PBEsol ΔSCF on r2SCAN+rVV10 geometries predicts that a surface Hf atom (bonded to 5 O and 2 F, and to F of the adsorbate; 1.5 Å below the adsorbate-free surface's top heavy atom) beside intact adsorbed MoF6 on fluorinated (001) surface of monoclinic HfO2 with a bridging F coverage of 7.6 nm⁻² (0.95 nm⁻² coverage) (remark: its lab check passed, but had no case like this; one of several forms of this termination; the surface is metastable, as it has a lower form; partly dissociated, with a bond stretched by over 18%; at best metastable, as a reacted form is lower; less sure for a transition metal in a compound) has a Hf 4f7/2 chemical shift referenced to the substrate's own Hf 4f7/2 line of 0.63 eV.